We ran r2SCAN meta-GGA on the (110) surface plane of tetragonal Rh3NbTi2 [P4/mmm, no. 123] (4.1 Å film) and found that its vacuum work function is 4.21 eV. When the (010) surface plane of orthorhombic Ir3ZrMg2 [Cmmm, no. 65] (20.1 Å film) is calculated with r2SCAN+SOC, the vacuum work function is 4.48 eV.